DFT results

At the revPBE level, TaNbW<sub>2</sub>S<sub>8</sub> (P1) (remark: doubtful: it includes the strain energy of another functional's geometry) shows an excess enthalpy over a mechanical mixture of Cm TaWS<sub>4</sub> and Cm NbWS<sub>4</sub> of -0.573 meV atom⁻¹.